reaction Ir(MeCp)(cod)* + O* → Ir(MeCp)* + cyclo[CH(O)CH2CH2CHCHCH2CH2CH]* on Ir(111) precovered with 5.0 O per nm², 1.61 nm² cell, cod: 1,5-cyclooctadiene / RPBE//rev-vdW-DF2 (remark: the clean surface's value is doubtful; DFT didn't follow the whole path; the clean surface's cell may differ in width) / energy of the transition state less that on the clean surface, both relative to the gas 0.30 eV
reaction Rh(C2H4)2(acac)* → Rh(CH3C(O)CHC(CH2)O)(C2H4)2* + H* on Rh(111) precovered with 5.7 NH per nm², 1.57 nm² cell, acac: acetylacetonate / RPBE//rev-vdW-DF2 (remark: the barrier may be far too high, as the path may not begin at the reactant's lowest pose; it binds differently on the clean surface) / energy of the transition state less that on the clean surface, both relative to the gas 2.33 eV